Au₈InSn₂ (#12) was studied in PBEsol, where its DOS within ~0.4 eV of E_F equals 0.335 states/eV per atom.
Within r2SCAN, AuSb₃Sn₂ (#8) is found to have a DOS within ~0.4 eV of E_F of 0.244 states/eV per atom.
GePdTi (#62) ((100) in-plane biaxial strain of -1.5%, no out-of-plane cell relaxation) was studied in PBEsol, where its DOS within ~0.4 eV of E_F equals 0.430 states/eV per atom, its strain energy E_s equals 9.441 meV/atom and its average in-plane stress (tensile positive) equals -6.703 GPa.
CoRhSiTi (#65) ((001) biaxial strain, ε = +2%) was studied in r2SCAN-L, where its DOS within ~0.4 eV of E_F equals 0.633 states/eV per atom.